Computed values

Formula; Space group; Method; Drude plasma frequency [eV]; rms electron group velocity at EF [×10⁵ m/s]; ρ0λ product [×10⁻¹⁶ Ω m²]; Lowest plasma frequency ωp [eV]; Maximum plasma frequency [eV]; Figure of merit ρλ along the optimal transport axis [×10⁻¹⁶ Ω m²]
Ru5Ir3; Cmmm; r2SCAN; 9.19; 7.07; 4.44; 9.04; 9.27; 4.38
tetragonal LaCu2AlGe; P4/nmm; r2SCAN; 4.74; 6.21; 14.9; 4.22; 4.98; 13.3
tetragonal Sc2MgTiN; P4/mmm; r2SCAN; 3.01; 3.21; 17.8; 2.92; 3.19; 15.8
tetragonal Cr2FeIr9; P4/mmm; r2SCAN; 5.20; 4.27; 9.12; 4.38; 5.56; 7.96
Ti2Nb3Mo2; C2/m; r2SCAN; 4.66; 3.51; 8.74; 3.70; 5.57; 5.94
monoclinic Ta2V4Ge3C3; C2/c; r2SCAN; 3.42; 3.36; 15.9; 2.88; 3.67; 13.9
monoclinic CoSn3; P2_1/m; r2SCAN; 3.81; 5.94; 25.0; 3.18; 4.19; 22.2
tetragonal NdRuSi; P4/nmm; r2SCAN; 3.50; 3.74; 16.0; 3.28; 3.90; 13.2